Simulation summary

## CuHg2AlTeS3 (P1, #1)
HISS+SOC results
electron effective mass: 0.17 mₑ

## Sc3NiCu2 (P4/mmm, #123)
DFT (r2SCAN) results
formation energy per atom: -0.36 eV/atom

## V2TaWGe8 (P-1, #2)
DFT (r2SCAN) results
formation energy per atom: -0.05 eV/atom

## ordered In0.5Al0.5P0.75Sb0.25 (Cm, #8), using the In2Al2As3Sb cell parameters
DFT (r2SCAN) results
lowest optical-branch frequency at the BZ center (negative for an imaginary mode): 60.53 cm⁻¹

## palladium monogermanide (P213, #198), at 10 GPa
DFT (LDA) results
mean density of states in a window of roughly ±0.2 eV centred on EF: 0.314 states/eV per atom

## GeHgSeTe (P-6m2, #187)
DFT (LDA) results
remark: doubtful: it includes the strain energy of another functional's geometry
formation energy per atom: 0.03 eV/atom

## Mg7BeSe8 (P3m1, #156)
r2SCANh results
calculated VBM–CBM gap: 3.91 eV

## Sn5C (P3m1, #156)
DFT (r2SCAN) results
mean density of states in a window of roughly ±0.2 eV centred on EF: 0.238 states/eV per atom
direction-averaged Drude plasma frequency: 2.144 eV
intraband plasma frequency ωp (E ∥ ab): 2.360 eV
bare c-axis plasma frequency ωp,c: 1.630 eV
direction-averaged resistivity scaling figure of merit (ρ0λ): 60.77 10⁻¹⁶ Ω m²
ρ0λ within the basal plane: 52.59 10⁻¹⁶ Ω m²

## InGa5Se6 (Cm)
PET-OMat-S+D3(BJ) (machine-learned potential) results
polycrystalline shear modulus in the Voigt-Reuss-Hill approximation: 17.05 GPa
isotropic Young's modulus in the Voigt–Reuss–Hill (VRH) scheme: 42.65 GPa
maximum zone-centre vibrational frequency of the computational cell: 295.8 cm⁻¹
excess enthalpy over a mechanical mixture of C2/m GaSe and C2/m InSe: -0.404 meV per atom
polycrystalline Poisson's ratio ν (Hill average): 0.250

## infinite-layer CaCuO2, -1.6% biaxial strain parallel to (110)
MS2 results
mean atomic volume: 11.4 A^3/atom

## Ba2SrPd6Sn3 (C2/m, #12)
DFT (r2SCAN) results
mean density of states in a window of roughly ±0.4 eV centred on EF: 0.539 states/eV per atom
polycrystalline shear modulus in the Voigt-Reuss-Hill approximation: 24.03 GPa
isotropic Young's modulus in the Voigt–Reuss–Hill (VRH) scheme: 63.60 GPa
maximum zone-centre vibrational frequency of the computational cell: 190.2 cm⁻¹
excess enthalpy over a mechanical mixture of R-3m BaPd2Sn and R-3m SrPd2Sn: 3.761 meV per atom
polycrystalline Poisson's ratio ν (Hill average): 0.323

## KCd2BO3BrCl (R3, #146)
DFT (LDA) results
remark: doubtful: it includes the strain energy of another functional's geometry
formation energy per atom: -1.79 eV/atom